Computed values

r2SCAN-D4//ωB97X-D3(BJ) predicts that the gas-phase dissociative electron attachment e⁻ + SiF3(NH2) → SiF3 + NH2⁻ (remark: not checked against measurements) has a thermochemical reaction threshold ΔE(0 K) of 4.26 eV.
r2SCAN-D4//ωB97X-D3(BJ) predicts that the gas-phase dissociative ionization e⁻ + SiEtCl → SiEt⁺ + Cl + 2 e⁻ (remark: not checked against measurements) has a thermochemical reaction threshold ΔE(0 K) of 11.37 eV.
CCSD(T)//ωB97X-D3(BJ) gives the gas-phase dissociative electron attachment e⁻ + NsBu2 → CH3CH2CH(CH3)N⁻ + CH3CHCH2CH3 (parent molecule: di-sec-butylaminyl radical) (remark: not checked against measurements) a thermochemical reaction threshold ΔE(0 K) of 2.82 eV.
CCSD(T)//ωB97X-D3(BJ) gives the reaction AsH2(SH)(g) + e⁻ → AsH2(g) + SH⁺(g) + 2e⁻ (remark: not checked against measurements) a thermochemical reaction threshold ΔE(0 K) of 12.85 eV.
ωB97M-V//ωB97X-D3(BJ) gives the C2HF3⁺ + F + 2e⁻ channel in electron ionization of gaseous CF3CHF (parent molecule: 1,2,2,2-tetrafluoroethyl radical) (remark: not checked against measurements) a thermochemical reaction threshold ΔE(0 K) of 12.71 eV.
ωB97M-V//ωB97X-D3(BJ) gives the gas-phase dissociative ionization e⁻ + GaMe2Br → GaMe2⁺ + Br + 2 e⁻ (remark: not checked against measurements) a thermochemical reaction threshold ΔE(0 K) of 9.94 eV.
CCSD(T)//ωB97X-D3(BJ) gives the IrO2Br⁺ + Br + 2e⁻ channel in electron ionization of gaseous IrO2Br2 (remark: not checked against measurements; some of this molecule's thresholds have a large triples correction) a thermochemical reaction threshold ΔE(0 K) of 10.84 eV.
B2GP-PLYP-D3(BJ)//ωB97X-D3(BJ) gives the gas-phase dissociative electron attachment e⁻ + GeCl3(OiPr) → GeCl2(OiPr)⁻ + Cl (remark: not checked against measurements) a thermochemical reaction threshold ΔE(0 K) of 0.37 eV.
ωB97M-V//ωB97X-D3(BJ) gives the gas-phase dissociative electron attachment e⁻ + BCl(OiPr) → B(OiPr) + Cl⁻ (remark: not checked against measurements) a thermochemical reaction threshold ΔE(0 K) of -0.55 eV.
B2GP-PLYP-D3(BJ)//ωB97X-D3(BJ) gives the gas-phase ion-pair formation e⁻ + VO2Cl → VO2⁺ + Cl⁻ + e⁻ (remark: not checked against measurements) a thermochemical reaction threshold ΔE(0 K) of 9.09 eV.
PBE0-D3(BJ)//ωB97X-D3(BJ) predicts that the gas-phase dissociative ionization e⁻ + WO(NH2) → W(NH2) + O⁺ + 2 e⁻ (remark: not checked against measurements; a ground state's spin is unsure) has a thermochemical reaction threshold ΔE(0 K) of 21.26 eV.
ωB97M-V//ωB97X-D3(BJ) gives the AlI3-loss channel giving AlI3⁻ in gas-phase DEA to (AlI3)2 (remark: not checked against measurements) a thermochemical reaction threshold ΔE(0 K) of -0.58 eV.